Calculated properties

Q: What does LAK on r2SCAN geometries give for an O atom (bonded to 2 In, 1 Ga and 1 Zn; 2.93 Å from the defect) at an O vacancy (charge +2; the missing O was bonded to 1 In, 1 Ga and 2 Zn; nearest metals Ga at 2.2 Å, In at 2.4 Å, Zn at 2.7 Å, Zn at 2.9 Å and Ga at 3.3 Å) in a-InGaZnO4 (cooling rate 270 K/ps) (remark: such values missed their lab check; a learned potential made the glass; the sign means little, as η is near 1)?
A: The ¹⁷O quadrupolar coupling constant C_Q is 4.05 MHz.

Q: What does r2SCAN with semicore states give for an O atom (bonded to 1 Ga and 2 Zn at 1.79 to 1.97 Å) in amorphous GaZnO_x (Ga/Zn = 1/2) (pristine structure from quench run 2) (remark: such values missed their lab check; a learned potential made the glass)?
A: The ¹⁷O quadrupolar coupling constant C_Q is 4.09 MHz.

Q: What does LAK on r2SCAN geometries give for an O atom (bonded to 3 In and 1 Zn; 3.78 Å from the defect) at an O vacancy holding one H (charge +1; as H on metal; the missing O was bonded to 1 In, 1 Ga and 1 Zn; nearest metals Ga at 1.8 Å, In at 2.3 Å, Zn at 2.6 Å, Ga at 3.3 Å and Zn at 3.5 Å) in amorphous InGaZnO_x (In/Ga/Zn molar ratio 2/1/1) (remark: such values missed their lab check; a learned potential made the glass)?
A: The ¹⁷O quadrupolar coupling constant C_Q is -2.87 MHz.

Task: estimate the r2SCAN with semicore states result for an O atom (bonded to 1 In and 2 Ga at 1.86 to 2.16 Å) (the lower in coupling of 2 such) in amorphous InGaZnO_x (In/Ga/Zn molar ratio 1/2/1) (pristine structure from quench run 4) (remark: such values missed their lab check; a learned potential made the glass).
Answer: ¹⁷O quadrupolar coupling constant C_Q 5.79 MHz